Within optB88-vdW on rev-vdW-DF2 geometries, an ordered monolayer of the carboxylic acid C12H22O2 (R-COOH → RCOO* + ½ H2, R = undec-10-enyl) on bare Al(111) (remark: not checked against measurements; a thicker slab binds a little more weakly; a small difference, which magnifies errors) is found to have an energy change per molecule added on taking the packing density from 3.63 to 4.15 per nm² (negative if energy is released) of -3.2 eV and an energy change per molecule added on taking the packing density from 4.15 to 4.84 per nm² (negative if energy is released) of -3.0 eV.

Within rev-vdW-DF2, adsorbed SiHCl3 → adsorbed SiCl3 + adsorbed H on Ni/Si-terminated NiSi(111) bearing 0.6 iPr-dad ligands per nm² (1.54 nm² cell, iPr-dad: 1,4-diisopropyl-1,4-diazabutadiene) (remark: this method missed its lab check on clean surfaces' barriers) is found to have a forward activation barrier from the adsorbed reactant of 0.27 eV and a transition-state energy referenced to the vapor-phase reactant of -0.24 eV.